Computed values

crystal	space group	functional	calculated direct band gap [eV]
Ce2Na2Cl7	Imm2	r2SCAN+U	0.44